DFT results

r²SCAN+D3(BJ)-ATM predicts that oxygen at the nitrogen position (O$_\text{N}$) (site 2 of 4) in CN$_4$NbW$_4$ (P3m1) (1 in 16) has a substitution energy of -0.6 eV.
rVV10 predicts that Cl substituting for Se (next to 2 Ta and 1 W) in TaWS3Se (P1) (1 in 4) has a substitution energy of -1.0 eV.
HSE06 hybrid DFT gives bromine at the fluorine position (Br$_\text{F}$) in cubic F$_3$Sc (1 in 24) a substitution energy of 3.9 eV.
HSE06 hybrid DFT gives Nb substituting for Ag in hcp Ag (P63/mmc) (1 in 36) a substitution energy of 2.4 eV.
optPBE-vdW gives bromine at the sulfur position (Br$_\text{S}$) in a sheet of S$_2$Ta (1 in 24) (remark: doubtful: it includes the strain energy of another functional's geometry) a substitution energy of -0.2 eV.
r2SCAN meta-GGA predicts that lead at the arsenic position (Pb$_\text{As}$) in AsBaGaRh$_2$ (I4mm) (1 in 5) has a substitution energy of 1.7 eV.
HSE06 hybrid DFT predicts that magnesium at the titanium position (Mg$_\text{Ti}$) in ordered Zr$_{0.5}$Ti$_{0.5}$Fe (P4/mmm) (1 in 8) (remark: doubtful) has a substitution energy of 1.4 eV.
HSE06 hybrid DFT gives silver at the copper position (Ag$_\text{Cu}$) in ordered Rb$_{0.5}$K$_{1.5}$CuAs (Pm) (1 in 8) (remark: doubtful: it includes the strain energy of another functional's geometry) a substitution energy of 0.0 eV.
DFT (PBEsol) gives bismuth at the arsenic position (Bi$_\text{As}$) (site 2 of 3) in As$_7$Ga$_6$In (R3) (1 in 14) a substitution energy of 1.1 eV.
r²SCAN+SOC predicts that tin at the bismuth position (Sn$_\text{Bi}$) in BiNb$_5$ (C2/m) (1 in 4) (remark: doubtful: it includes the strain energy of another functional's geometry) has a substitution energy of -1.0 eV.
r2SCAN meta-GGA gives cobalt at the nickel position (Co$_\text{Ni}$) in NiO$_2$Rb$_3$ (P4$_2$/mnm) (1 in 4) a substitution energy of -0.3 eV.
optB88-vdW predicts that sulfur at the nitrogen position (S$_\text{N}$) in Ga$_2$NTi$_3$ (P4$_1$32) (1 in 4) (remark: doubtful: it includes the strain energy of another functional's geometry) has a substitution energy of 1.2 eV.
SevenNet-l3i5+D3(BJ) (machine-learned potential) gives gallium at the mercury position (Ga$_\text{Hg}$) (5-fold site) in HgO$_3$Te (P-1) (1 in 8) a substitution energy of -3.2 eV.
PET-OMat-S (machine-learned potential) predicts that hafnium at the yttrium position (Hf$_\text{Y}$) in LaMg$_4$Y (F-43m) (1 in 8) has a substitution energy of 1.3 eV.
mBEEF gives aluminum at the tin position (Al$_\text{Sn}$) in BiRbSn (P6$_3$mc) (1 in 8) (remark: doubtful: it includes the strain energy of another functional's geometry) a substitution energy of 0.8 eV.
SCAN+rVV10 gives tin at the hafnium position (Sn$_\text{Hf}$) in C$_2$Hf$_2$N$_3$Ti$_3$ (R-3m) (1 in 8) (remark: doubtful: it includes the strain energy of another functional's geometry) a substitution energy of 6.6 eV.
DFT-LDA predicts that gold at the palladium position (Au$_\text{Pd}$) in PdSn$_5$ (Fmmm) (1 in 4) (remark: doubtful: it includes the strain energy of another functional's geometry) has a substitution energy of 0.8 eV.
DFT-LDA gives palladium at the silicon position (Pd$_\text{Si}$) in zircon-type O$_4$SiZr (1 in 6) (remark: doubtful: it includes the strain energy of another functional's geometry) a substitution energy of 11.1 eV.
DFT (PBEsol) predicts that antimony at the germanium position (Sb$_\text{Ge}$) (site 1 of 3) in ordered Si$_{0.5}$Ge$_{0.5}$ (P3m1) (1 in 12) has a substitution energy of 0.9 eV.
BLYP predicts that hafnium at the tungsten position (Hf$_\text{W}$) in Mn$_4$RuW (F-43m) (1 in 4) (remark: doubtful: it includes the strain energy of another functional's geometry) has a substitution energy of -0.6 eV.
r2SCAN meta-GGA gives gadolinium at the titanium position (Gd$_\text{Ti}$) in anatase O$_2$Ti (I4$_1$/amd) (1 in 10) a substitution energy of 2.8 eV.
r2SCAN meta-GGA predicts that arsenic at the tellurium position (As$_\text{Te}$) (site 2 of 2) in Cd$_7$S$_2$Se$_3$Te$_2$ (Cm) (1 in 6) has a substitution energy of 1.3 eV.
MACE-MPA-0 (machine-learned potential) predicts that iridium at the vanadium position (Ir$_\text{V}$) in a sheet of PdTe$_6$V$_2$ (1 in 6) has a substitution energy of 0.3 eV.
r2SCAN meta-GGA predicts that chlorine at the selenium position (Cl$_\text{Se}$) in ordered MgSe$_{0.5}$Te$_{0.5}$ (R3m) (1 in 16) has a substitution energy of 1.5 eV.